First-principles data

According to HSE, interstitial P (P(i)) in MgO (charge state -1) has a d(P–O) to the closest O atom of 1.63 Å, a k_stretch(P–O) for the nearest O of 30.7 eV/Å², a P–Mg interatomic distance (3 closest Mg neighbours) of 2.21 Å, a P–Mg stretching force constant for the 3 nearest Mg neighbors of 13.5 eV/Å², a P–Mg distance (4th to 6th nearest Mg atoms) of 2.40 Å and a P–Mg stretching force constant for the 4th to 6th nearest Mg atoms of 5.1 eV/Å².